LDA run on 4H-NbSe₂ (#187) (remark: doubtful) finished: density of states within about 0.4 eV of the Fermi level = 0.727 states/eV per atom
PBEsol run on RuO₂ (#136), neutral Nᵢ center, calculated in a cell of 24 atoms finished: density of states within about 0.4 eV of the Fermi level = 0.555 states/eV per atom
r2SCAN+rVV10 run on BaPtSi₃ (#107), neutral Cᵢ center, calculated in a cell of 25 atoms finished: density of states within about 0.4 eV of the Fermi level = 0.313 states/eV per atom
LDA run on post-perovskite CaIrO₃, neutral Va_Ca center, calculated in a cell of 30 atoms finished: density of states within about 0.4 eV of the Fermi level = 0.550 states/eV per atom
rSCAN run on ZrCuSiAs (#129) finished: density of states within about 0.4 eV of the Fermi level = 0.185 states/eV per atom
PBEsol+U run on Ta₃VW₂N₆ (#25) finished: density of states within about 0.4 eV of the Fermi level = 0.338 states/eV per atom
PBE run on ZrScN2 (P4/mmm) finished: density of states within about 0.4 eV of the Fermi level = 0.223 states/eV per atom, energy of mixing from ScN and ZrN in the Fm-3m structure = -46.43 meV/atom
LDA run on NbWTeS₃, ultrathin sheet (remark: doubtful) finished: density of states within about 0.4 eV of the Fermi level = 0.502 states/eV per atom